Simulation summary

HSE06 gives LaInO₃ (lanthanum indate) in No. 167 a theoretical energy gap of 4.45 eV.

r2SCAN+U gives Fe₂CdF₆ in No. 136 a formation energy per atom of -2.50 eV/atom.

r2SCAN predicts that Zn₂Pt₄Pd in No. 166 has a 4d-projected electron count per Pd site in the occupied bands of 9.4, an occupied Pd 4d band center relative to the Fermi level of -2.31 eV, a 5d-projected electron count per Pt site in the occupied bands of 9.1, an occupied Pt 5d band center relative to the Fermi level of -3.32 eV, a 3d-projected electron count per Zn site in the occupied bands of 10 and an occupied Zn 3d band center relative to the Fermi level of -7.50 eV.

r2SCAN predicts that In₃Fe in No. 136 has a magnetic moment at the Fe site of 2.36 μB.

HSE06 gives Ba₂AsF₇ in No. 15 a theoretical energy gap of 6.98 eV.

r2SCAN+rVV10 predicts that Be(BH4)2 in C2/c has a formation energy per atom of -0.11 eV/atom.

r2SCAN predicts that AmLi₄As₂ in No. 166 has a theoretical E_g (with SOC) of 0.00 eV.

r2SCAN shifted to the HSE06 gap gives WTiPbO₆ in No. 163 a static refractive index n(0) of 2.29, an optical permittivity ε_opt of 5.26, a refractive index at a wavelength of 589 nm of 2.39, a birefringence in the long-wavelength limit of 0.035, a birefringence at 589 nm of 0.031 and a reciprocal dispersive power of 17.

r2SCAN predicts that AlSc₂Si in No. 38 has a Sc 3d contribution to N(E_F) in states per eV per Sc atom of 0.88, an Al 3p contribution to N(E_F) in states per eV per Al atom of 0.27 and a Si 3p contribution to N(E_F) in states per eV per Si atom of 0.13.

r2SCAN+rVV10 gives C₁₄H₁₁ClN₂OS in No. 2 a formation energy per atom of -0.09 eV/atom.

r2SCAN predicts that PtCrTi₂N in No. 123 has a mean Ti Bader volume of 9.2 Å³, a mean Cr Bader volume of 10.7 Å³, a mean Pt Bader volume of 26.2 Å³ and a mean N Bader volume of 10.2 Å³.

HSE06 gives Zr₂CuNaF₁₁ in No. 2 a theoretical direct band gap of 5.10 eV.

r2SCAN gives CoCu3Ga6 in P3m1 a Co–Ga nearest-neighbor distance of 2.39 angstrom and a Cu–Ga nearest-neighbor distance of 2.40 angstrom.

r2SCAN predicts that W3MnIr4 in I4/mmm has a C11 of 466 GPa, a C12 of 253 GPa, a C13 of 223 GPa, a C33 of 545 GPa, a C44 of 201 GPa and a C66 of 252 GPa.

r2SCAN gives IrTaSi in No. 11 a Ta 5d contribution to N(E_F) in states per eV per Ta atom of 0.55, an Ir 5d contribution to N(E_F) in states per eV per Ir atom of 0.26 and a Si 3p contribution to N(E_F) in states per eV per Si atom of 0.060.

r2SCAN+U+rVV10 gives K₂MoOCl₅ (potassium oxopentachloromolybdate(V)) in No. 107 a conduction-band effective mass parallel to the ab plane of 5.2 m_e and a m_e* along c of 3.0 m_e.